Si(110) surface with each topmost Si atom bonded to one H atom, etch step (*Si)(*SiH)2Si• + BCl3(g) → (*Si)(*SiH)2SiCl + BCl2(g) (the dangling bond taking Cl from BCl3), 1.25 nm² surface cell by HSE06-D3(BJ)//r2SCAN+rVV10 (remark: this method missed its lab check on barriers; semilocal DFT tends to lower or remove radicals' barriers) => activation energy from the adsorbed state 1.05 eV, barrier height relative to the separated reactants 0.68 eV, E_a,rev (from adsorbed products) 0.12 eV, overall activation barrier including desorption (largest uphill energy difference from any state to a later one) 1.23 eV
otherwise H-terminated Ge(110), reaction C2H4(g) → C2H4* (addition to dangling bonds; one C atom bonds to each site) at two top atoms that face each other across a trough (bare Ge and bare Ge), 1.36 nm² surface cell by r2SCAN+rVV10 (remark: this method missed its lab check on barriers) => activation energy from the adsorbed state 0.21 eV, transition state energy with respect to the isolated reactants -0.34 eV, activation energy of the reverse reaction 1.80 eV, energetic span δE, max(E_j − E_i) with state j after state i 0.21 eV
bare (110) surface of GaSb, etch step CH3F(g) → CH3 (on 1 Sb) + F (on 1 Ga) (CH3F breaking its C-F bond), 1.58 nm² surface cell by rev-vdW-DF2//r2SCAN+rVV10 (remark: not checked against measurements) => activation energy from the adsorbed state 0.56 eV, barrier height relative to the separated reactants 0.26 eV, reverse barrier height 1.51 eV, overall barrier height (largest energy of any state relative to any preceding state) 0.56 eV
α-cristobalite SiO2(101) surface with a coverage of 4.9 Cl/nm², etch step (*O)SiCl3 + Cl2(g) → *OCl + SiCl4(g) (Cl2 breaking the last Si-O back bond; once the site has reacted with 2 HCl), 1.63 nm² surface cell by rev-vdW-DF2//r2SCAN+rVV10 (remark: r2SCAN+rVV10 missed its lab check on barriers; a lower path may exist) => activation energy from the adsorbed state 2.45 eV, barrier height relative to the separated reactants 2.18 eV, E_a,rev (from adsorbed products) 1.20 eV, overall activation barrier including desorption (largest uphill energy difference from any state to a later one) 2.45 eV
AlSb (110) surface, otherwise clean, reaction H* + H* → H2(g) (recombinative desorption) at two bonded surface atoms (Al-H and Sb-H), 1.61 nm² surface cell by RPBE//r2SCAN+rVV10 (remark: r2SCAN+rVV10 missed its lab check on barriers) => barrier height 0.89 eV, E_a,rev (from adsorbed products) 1.00 eV
bare bixbyite In2O3(111), etch step *OH + *OH → *O + H2O(g) (H2O forming from OH and a neighbouring OH; once the site has reacted with 2 HCl), 1.78 nm² cell by r2SCAN+rVV10 (remark: not checked against measurements; the initial surface may have a lower form) => ΔE‡ 1.52 eV
bare β-Si3N4(0001), reaction SiH2(NEt2)2 → SiH2(NEt2)* + NEt2* (dissociative adsorption), 1.50 nm² cell by RPBE//r2SCAN+rVV10 (remark: r2SCAN+rVV10 missed its lab check on barriers) => activation energy from the adsorbed state 2.16 eV, E_TS relative to the separated reactants 0.91 eV
otherwise clean Si0.5Ge0.5(001)-2×1, strained to the lattice of Si (−2.0%), reaction SiH2* → SiH* + H* (decomposition of an adsorbed fragment; the group's H moves to a surface Si atom that is two bonds from its site) bridging the two atoms of one dimer (Si and Si), 2.36 nm² cell by HSE06-D3(BJ)//r2SCAN+rVV10 (remark: r2SCAN+rVV10 missed its lab check on barriers; one random arrangement of the alloy; the path was followed in a higher electronic state) => barrier height 1.16 eV
fluorinated wurtzite ZnO (10-10) surface with an F coverage of 11.9 nm⁻², ligand transfer F* + BCl3 → Cl* + BFCl2, which hands Cl to a top Zn atom (originally bonded to 4 F and 1 O; already with 1 Cl in place of as many F), 1.34 nm² surface cell by HSE06-D3(BJ)//r2SCAN+rVV10 (remark: r2SCAN+rVV10 missed its lab check on barriers; a barrierless path may exist; the saddle covers only part of the step; the surface is metastable, as it has a lower form) => E_TS − E_IS 0.09 eV, TS energy relative to separated reactants -0.41 eV, reverse activation barrier relative to the adsorbed products 1.06 eV
otherwise bare GaAs(111)A-(2 × 2) surface, reaction C(CH3)3* → H* + CH2C(CH3)2(g) (β-hydride elimination; the group's β H atom goes to a surface As atom that is bonded to its site) at two bonded surface atoms (Ga-C(CH3)3 and bare As), 1.66 nm² surface cell by r2SCAN+rVV10 (remark: not checked against measurements) => barrier height 1.93 eV, E_a,rev (from adsorbed products) 0.47 eV
m-HfO2(-111) surface, adsorbate-free, reaction SiH3(NSi2H6) → SiH3* + NSi2H6* (dissociative adsorption), 1.31 nm² supercell by r2SCAN+rVV10 (remark: this method missed its lab check on barriers; a higher saddle may lie on the way) => activation energy from the adsorbed state 0.26 eV, E_TS relative to the separated reactants -1.50 eV, activation barrier for the reverse reaction 0.75 eV, overall barrier height, max(E_j − E_i) over all states i and later states j 0.26 eV